Computed values

When the gas-phase dissociative ionization e⁻ + AlCl3(NCMe) → AlCl2(NCMe)⁺ + Cl + 2 e⁻ (NCMe: acetonitrile) is calculated with B2GP-PLYP-D3(BJ)//ωB97X-D3(BJ) (remark: not checked against measurements), the thermodynamic threshold energy at 0 K is 10.95 eV.
We ran B2GP-PLYP-D3(BJ)//ωB97X-D3(BJ) on the gas-phase dissociative ionization e⁻ + B(vinyl)Cl2 → B(vinyl)Cl + Cl⁺ + 2 e⁻ (remark: not checked against measurements) and found that its thermodynamic threshold energy at 0 K is 18.03 eV.
We ran HISS on oxygen vacancy with incorporated chlorine near the interface between amorphous SiO2 and the amorphous InGaZnO4 beneath it (a-InGaZnO4 side of interface 1, d = 0.8 Å) (remark: one site in one model; a lower structure may be missing; not checked against measurements) and found that its binding energy E_b referenced to an isolated Cl atom, positive for a bound state, with the defect charge unchanged at +2 is 0.81 eV, its energy released on binding a free Cl atom, with the Fermi level at the valence-band maximum of amorphous InGaZnO4 is 1.30 eV, its detachment energy of chlorine as a free atom when the Fermi level lies at midgap of amorphous InGaZnO4 is 1.73 eV and its binding energy E_b referenced to an isolated Cl atom, positive for a bound state, for the Fermi level at the conduction band minimum of amorphous InGaZnO4 is 3.51 eV.
We ran HSE06 on r²SCAN geometries on a Ga atom (bonded to 4 O; 2.40 Å from the defect) at interstitial H (charge -1; as a hydroxyl; nearest metals Ga at 2.4 Å, In at 2.4 Å, Zn at 2.4 Å, In at 2.7 Å and Ga at 3.4 Å) in amorphous InGaZnO4 generated with a cooling rate of 3 K/ps (remark: such values missed their lab check; a learned potential made the glass; metals trap two of the electrons, and in HSE06 such forms are almost never as stable as charge +1; includes a lasting rearrangement of the glass) and found that its C_Q(⁷¹Ga) is -25.0 MHz.